First-principles data

BeNa2SnS4 in I-4 / PET-OMat-S (machine-learned potential) / bulk modulus 35 GPa
monoclinic barium strontium vanadium oxide (BaSrV2O7) in C2 / r²SCAN / E_form -3.00 eV per atom
orthorhombic intermetallic Nb5Cr in Cmmm / PET-OMat-S (machine-learned potential) (remark: without LO-TO splitting) / highest-frequency Γ mode without LO–TO splitting 242 cm^-1
hexagonal intermetallic La2AgZn3 in P-6m2 / PBEsol+SOC / near-Fermi-level density of states (DOS, window half-width ≈ 0.2 eV) 0.805 states/eV per atom